First-principles data

baddeleyite-type hafnium(IV) oxide, Zr-on-Hf substitution complexed with a Sc-on-Hf substitution (Zr(Hf)–Sc(Hf)), charge 0, spin 1/2, about C1 symmetry, nucleus: Hf with 7 O at 2.03 to 2.21 Å, 2.14 Å from the atom with the most spin; r2SCAN on HSE06 geometries (remark: the isotropic part lacks core polarization); Hf-177 isotropic HFCC: -17.9 MHz; dipolar ¹⁷⁷Hf hyperfine coupling constant T (A∥ = a_iso + 2T): -0.67 MHz
ordered Hf0.5Zr0.5O2 (Pc, monoclinic), Ti-on-Hf substitution complexed with a Sr-on-Hf substitution (Ti(Hf)–Sr(Hf)), polar orthorhombic phase, Hf and Zr in alternate (001) planes, charge -1, spin 1/2, about C1 symmetry, nucleus: Hf with 7 O at 2.04 to 2.27 Å, 3.14 Å from the atom with the most spin; DD-PBE0 on HSE06 geometries (remark: this charge is never the stable one; the isotropic part lacks core polarization); Hf-177 isotropic HFCC: -5.50 MHz; dipolar ¹⁷⁷Hf hyperfine coupling constant T (A∥ = a_iso + 2T): -0.23 MHz